{"formula": "Ga1.25Al0.75O3", "sg": "R-3c", "case": "random alloy", "xc": "r2SCAN", "mean Ga–O NN distance [Å]": 1.99, "mean Al–O NN distance [Å]": 1.93}
{"formula": "Fe2C", "sg": "Pnnm", "case": "(101) surface, ending in Fe over C", "xc": "r2SCAN", "specific surface energy [J/m2]": 1.66}
{"formula": "orthorhombic MoYC₂", "sg": "Pnma", "case": "(001) face, outermost layer C, subsurface Mo", "xc": "r2SCAN", "mean tensile surface stress (τ_11 + τ_22)/2 [N/m]": -2.3}
{"formula": "monoclinic ZnCu₂SiTe₃S", "sg": "Cm", "case": "(111̄) face, outermost layer half a layer of Zn, subsurface Te, from the bulk band edges", "xc": "r2SCAN", "electron affinity (EA) [eV]": 3.80}
{"formula": "tetragonal ammonium tetrafluoroaluminate", "sg": "P4₂/mbc", "case": "(100) face, outermost layer F, subsurface H, from the bulk band edges", "xc": "r²SCAN+rVV10", "electron affinity (EA) [eV]": 1.45}
{"formula": "hexagonal Ta₂Sr₄O₉", "sg": "P6₃/m", "case": "La atom occupying a Sr lattice site (La_Sr), site 2b, x/a = 0, y/b = 0, z/c = 0", "xc": "r²SCAN with HSE06 band edges", "0–0 transition energy for hole capture starting from charge state 0 [eV]": 4.78, "structural relaxation energy after a defect of charge 0 captures a hole [eV]": 1.20, "mean energy of the phonons coupled to hole capture by a centre of charge 0 [meV]": 65, "lower bound on the Huang–Rhys factor S for hole capture in charge state 0": 18.6, "classical hole capture barrier (q = 0) [eV]": 2.67, "PL peak position for radiative hole capture by the 0 charge state [eV]": 3.58}
{"formula": "tetragonal Sn₄Cu₉Sr", "sg": "I4/mcm", "case": "(001) face, outermost layer half a layer of Sr, subsurface 2 Cu", "xc": "r2SCAN", "Δz of surface Sr (positive away from the slab center) [Å]": -0.45}
{"formula": "orthorhombic platinum dioxide", "sg": "Cmce", "xc": "HSE06", "calculated energy band gap of an isolated layer [eV]": 3.47}